{"compound": "Nb", "space_group": "Im-3m", "system": "C_{i}, ground-state configuration, C adjacent to 6 Nb", "method": "DFT-r2SCAN", "shortest C-Nb distance [Å]": 2.09, "distance of C from the nearest ideal Nb site [Å]": 1.66}